Calculated properties

According to r2SCAN meta-GGA, interstitial O in 4H-SiC (P63mc) has a nearest-neighbour O–C distance, charge state 0 of 1.41 Å and a nearest-neighbour O–Si distance, charge state -2 of 1.77 Å.